- HfSiO₄ (I4₁/amd), carriers: holes: HSE06 with spin-orbit coupling where it matters, at 300 K density-of-states mass of the holes in HSE06 3.36 mₑ
- CuAlTeS (I2₁2₁2₁): r2SCAN meta-GGA bulk modulus 67 GPa